DFT results

## tetragonal chromium nickel phosphide (CrNi5P) in P4/mmm, #123
PBEsol results
total magnetic moment per atom: 0.43 Bohr magnetons per atom